{"formula": "cubic perovskite CsMgCl3", "xc": "r2SCAN", "electron band mass [m₀]": 0.37}
{"formula": "trigonal CsLuCdBr6", "sg": "P312", "xc": "PBEsol", "electron band mass [m₀]": 0.55}
{"formula": "orthorhombic CsKPdCl4", "sg": "Pmmm", "xc": "PBEsol", "remark": "doubtful", "electron band mass [m₀]": 1.22}
{"formula": "monoclinic Cd2Hg3ZnS6", "sg": "Cm", "xc": "PBEsol", "remark": "doubtful: the gap is so narrow that the bands may be inverted", "electron band mass [m₀]": 0.04}